Calculated properties

## BaBeS2 in P3m1
GGA-PBEsol results
electron effective mass m*: 0.33 m₀

## AuInO3 in C2/c, monoclinic
GGA-PBE results
electron effective mass m*: 1.03 m₀

## RbBiSe2 in R-3m, rhombohedral
GGA-PBEsol results
electron effective mass m*: 0.17 m₀

## ordered Hf0.75Ti0.25S2 in P-4m2, tetragonal
GGA-PBE results
electron effective mass m*: 0.20 m₀

## α-PbO2-type magnesium difluoride
PBE+D3(BJ) results
electron effective mass m*: 0.52 m₀

## 4H-SiC in P63mc
GFN1-xTB (tight binding) results
electron effective mass m*: 0.54 m₀
observed: electron mass = 0.4 m_e (4H, per valley with 3 valleys, used for Richardson constant on (0001))

## ordered Ge0.3Si0.7 in R3m, rhombohedral
GFN1-xTB (tight binding) results
remark: doubtful: the gap is so narrow that the bands may be inverted
electron effective mass m*: 0.31 m₀

## InGa2N3 in P3m1, +4.5% shear strain between [11-20] and [0001]
PW91 results
remark: doubtful: the differences between the cells may be largely numerical noise or rounding
electron effective mass m*: 0.09 m₀

## WSSe in P-6m2, hexagonal, ε_biax = +2% in the (0001) plane
GFN1-xTB (tight binding) results
electron effective mass m*: 0.54 m₀

## BiS2 in C2/m, -0.8% uniaxial strain along [100]
GGA-PBE results
electron effective mass m*: 0.35 m₀

## ordered Ge0.25Si0.75O2 in Cmmm, orthorhombic, (001) in-plane biaxial strain of +2.4%, no out-of-plane cell relaxation
GGA-PBE results
electron effective mass m*: 0.37 m₀

## Pb2SnS4 in Ama2
GLLB-SC results
remark: doubtful
electron effective mass m*: 0.53 m₀

## LaLuAl2O6 in I-42m, tetragonal, -2% uniaxial strain parallel to [110]
r2SCAN+rVV10 results
electron effective mass m*: 0.69 m₀

## In2GaAlO6 in R3, rhombohedral
GGA-PBEsol results
electron effective mass m*: 0.23 m₀

## H4SnN2F2 in C2/m, monoclinic, shear strain of +2.25% between the [001] and [010] directions
LDA results
electron effective mass m*: 0.39 m₀

## Ga2Al2AsP3 in Fmm2, -1% uniaxial strain along [010]
PBE+D4 results
electron effective mass m*: 0.34 m₀

## ordered InSe0.875S0.125 in Pm, monoclinic
r2SCAN+D3(BJ) results
electron effective mass m*: 0.13 m₀

## Sc2Ge2Te5 in P-3m1, +1% biaxial strain in the (11-20) plane, other dimensions held
rev-vdW-DF2 results
remark: doubtful
electron effective mass m*: 0.49 m₀

## LaScTe3 in P3m1
LDA results
electron effective mass m*: 1.77 m₀

## vacancy-ordered double perovskite cesium hexachlorostannate(IV)
GGA-PBEsol results
electron effective mass m*: 0.54 m₀

## WMoS2Se2 in P-6m2, hexagonal
GFN1-xTB (tight binding) results
remark: doubtful: it relaxed to a cell whose proportions differ from the given one's by over 8%
electron effective mass m*: 0.83 m₀

## In4GaP4As in Cm, monoclinic, ε_biax = +2% in the (001) plane
GLLB-SC results
electron effective mass m*: 0.07 m₀

## HfTiO4 in I-4m2, +1% biaxial strain in the (110) plane
SCAN results
electron effective mass m*: 0.83 m₀

## MgHf2O5 in Cmcm, orthorhombic
GGA-PBE results
remark: doubtful
electron effective mass m*: 0.48 m₀